First-principles data

compound	space group	system	functional	remark	static dielectric constant	experiment
K2TlTaSe4	I-42m	-2.4% biaxial strain in the (001) plane	r²SCAN	-	13.0	-
Na<sub>3</sub>AuSe<sub>2</sub>	R-3c, No. 167	-	r²SCAN	-	7.8	-
AlNbO4	F-43m	-	r²SCAN+D3(BJ)-ATM	-	3.8	AlNbO4 (C2/m): static permittivity 12 (ceramic, at microwave frequency)
monoclinic CaC<sub>2</sub>-III	-	-	r²SCAN	-	8.7	-
Ga<sub>2</sub>Se<sub>2</sub>Te	I4<sub>1</sub>md, No. 109	under uniaxial strain of +1% in the [001] direction	GGA-PBEsol	-	10.0	-
BaNbSbO<sub>6</sub>	Cm, No. 8	-	GGA-PBEsol	-	14.0	-
Ba<sub>3</sub>HfSnPbO<sub>9</sub>	P3m1, No. 156	-	GGA-PBEsol	-	34.0	-
BeCdO<sub>2</sub>	P-4m2, No. 115	-	r²SCAN+D3(BJ)	-	11.3	-
Rb2PdH6	Fm-3m	-1.6% uniaxial strain along [110]	GGA-PBEsol	-	5.8	-
Cs2Li3I5	C2/m	at 8 GPa	GGA-PBEsol	-	7.8	-
NaCdIrH<sub>6</sub>	F-43m, No. 216	-	r²SCAN	-	19.6	-
MgCdHgS<sub>3</sub>	P3m1, No. 156	-	GGA-PBEsol	doubtful	11.9	-
ordered GaP<sub>0.75</sub>As<sub>0.25</sub>	P3m1, No. 156	(11-20)-plane biaxial strain: +1%, cell clamped out of plane	GGA-PBEsol	doubtful	13.1	-
Ba<sub>4</sub>N<sub>2</sub>HI	R-3m, No. 166	-	r²SCAN	-	56.2	-
KN<sub>3</sub>	R-3m, No. 166	[1-100], [11-20] shear strain component = +6.75%	GGA-PBEsol	-	4.6	unstrained KN3 (I4/mcm): static permittivity 6.9
CsC<sub>2</sub>O<sub>2</sub>	C2/m, No. 12	-	r²SCAN	-	5.8	-